[r²SCAN] Mg7VO8 in Fm-3m, (311) surface (remark: may be polar): specific surface energy = 2.1 J m⁻²
[r²SCAN+rVV10] CuInTe₂ in Pmc2₁, (120)-oriented surface: specific surface energy = 0.4 J m⁻²
[r²SCAN] Ir₆ZnGa₄Al in P4mm, (106)-oriented surface: specific surface energy = 1.7 J m⁻²
[r²SCAN] SrCaSiO₄ in P2₁/c, (103)-oriented surface: specific surface energy = 0.9 J m⁻²
[r²SCAN] Ti₄V₂Au₅C₅ in P6₃/mmc, (0001)-oriented surface: specific surface energy = 0.9 J m⁻²
[r²SCAN] zinc-blende InN, (331)-oriented surface: specific surface energy = 1.8 J m⁻²
[r²SCAN+rVV10] GaAl₃Sb₄ in Pmn2₁, (230)-oriented surface: specific surface energy = 0.7 J m⁻²
[r²SCAN] GeSi in P2₁, (201)-oriented surface: specific surface energy = 1.3 J m⁻²